At the HSE level, Ti2Pt2In(100) (P4/mbm, tetragonal) (d_slab = 7.4 Å) (remark: doubtful: it includes the strain energy of another functional's geometry) shows a surface energy σ of 2.00 J m-2.
At the TM level, BaGaSbF(100) (P4/nmm, tetragonal) (d_slab = 9.6 Å) shows an IP of 3.43 eV.
At the HSE level, In replacing Al (InAl) (site 1 of 3) in TiAl5 (C2/m, monoclinic) (substituted fraction x = 1/30) shows an energy of substitution of 0.79 eV.
According to TM, P replacing O (PO) (site 3 of 3) in MgY2HfO6 (P21/c, monoclinic) (substituted fraction x = 1/24) (remark: doubtful: it includes the strain energy of another functional's geometry) has an energy of substitution of 8.16 eV.
According to r²SCAN+rVV10, a neutral S monovacancy (VS) (site 2 of 4) in Sn3PtS4Se4 (P1, triclinic) (24-atom cell, μ_i = μ_i(pure element)) (remark: doubtful: it includes the strain energy of another functional's geometry) has a formation enthalpy of 2.24 eV.
At the r²SCAN level, Ta3NbSn8 (P422, tetragonal) shows a theoretical energy band gap of 0.00 eV.
According to MACE-MPA-0 (machine-learned potential), La2Ni2Zn (C2/m, monoclinic) has an atomic volume of 20.7 Å³/atom.
At the r²SCAN level, Ru6NiCu2Al5 (P4mm, tetragonal) shows a formation energy per atom of -0.36 eV atom⁻¹.
According to r²SCAN, MgMn2P2O8F2 (P1, triclinic) has a theoretical largest gap near E_F of 1.154 eV and a theoretical highest occupied to lowest unoccupied eigenvalue gap of 1.154 eV.
According to r²SCAN+rVV10, a neutral Ta monovacancy (VTa) in HfZrTa2Te8 (P-3m1, trigonal) (36-atom cell, μ_i = μ_i(pure element)) has a formation enthalpy of 1.87 eV.
According to GGA-PBEsol, CaPd4P2(001) (P42/mnm, tetragonal) (d_slab = 5.5 Å) has a surface energy σ of 1.41 J m-2.
According to HISS, In5P2As3(100) (I-4m2, tetragonal) (d_slab = 6.4 Å) has an electron affinity χ of 4.37 eV.
According to BEEF-vdW, MgZrNi2(110) (Fm-3m, cubic) (d_slab = 6.6 Å) has a WF of 4.10 eV.
According to HISS+SOC, Cs2CdGeTe4(100) (I-42m, tetragonal) (d_slab = 13.5 Å) has a theoretical E_g^dir of 1.858 eV.
According to GGA-PBEsol, Cl replacing Br (ClBr) (site 3 of 4) in Sc7CBr12 (R3, rhombohedral) (substituted fraction x = 1/24) has a DOS within ~0.4 eV of E_F of 0.405 states/eV per atom.
At the vdW-DF-cx level, CdZnSSe(010) (Pm, monoclinic) (d_slab = 18.1 Å) shows an electron affinity χ of 4.09 eV.
At the r²SCAN+rVV10 level, YNiAl3 (Pnma) shows a DOS within ~0.4 eV of E_F of 0.419 states/eV per atom.
At the HSE level, S replacing O (SO) in ScOF (P41212, tetragonal) (substituted fraction x = 1/16) shows a theoretical largest gap near E_F of 4.639 eV and a theoretical highest occupied to lowest unoccupied eigenvalue gap of 4.639 eV.
According to GFN1-xTB (tight binding), CaTi2O4 (Cmcm) has a DOS within ~0.4 eV of E_F of 0.851 states/eV per atom.
At the optPBE-vdW level, BaCa6Mg2 (P4/mmm) shows a DOS within ~0.4 eV of E_F of 1.245 states/eV per atom.
According to GGA-PBEsol, a neutral Pd-on-Sc antisite (next to 12 Cu and 4 Sc) in Sc3PdCu8 (P3m1) (36-atom cell) has a DOS within ~0.4 eV of E_F of 0.578 states/eV per atom.
At the TM level, a neutral S vacancy (next to 1 Pb and 5 Sn) in PbSn4S5 (I4) (30-atom cell, from the pure elements) (remark: doubtful: it includes the strain energy of another functional's geometry) shows a formation enthalpy of 1.85 eV.
According to HSE, Cr5B6 (Cmmm, orthorhombic) has a DOS within ~0.4 eV of E_F of 0.394 states/eV per atom.
At the GGA-PBEsol level, Si replacing As (SiAs) in K3Ag3As2 (R-3m, rhombohedral) (substituted fraction x = 1/8) shows a total spin magnetic moment of the cell of 0.999 Bohr magnetons and a maximum local spin moment of 0.133 Bohr magnetons.